Crystal  Symmetry  Functional  Result
cubic Sr2TaSnO6  Fm-3m  GGA-PBE  density 6.450 g/cm^3; nearest-neighbor distance averaged over all atoms 2.208 angstrom; length of lattice vector a 8.377 angstrom; average distance from the Ta site to its 6 nearest neighbors 1.994 angstrom
monoclinic ordered W0.25Mo0.75O3  Pm  r²SCAN+rVV10  conduction-band effective mass 0.95 m_0